Calculated properties

At the vdW-DF-cx level, Ga6Sb3Se2S in C2/m (remark: doubtful: it includes the strain energy of another functional's geometry) shows an E_mix (ref. Ga2SbSe and Ga2SbS, both R-3m) of 1.151 meV per atom.